In experiments on CaGa2S4 (orthorhombic, Fddd), the band gap is 4.2 eV.
Task: estimate the DD-PBE0 result for CaGa₂S₄ (calcium thiogallate) in #66.
Answer: calculated bandgap 4.08 eV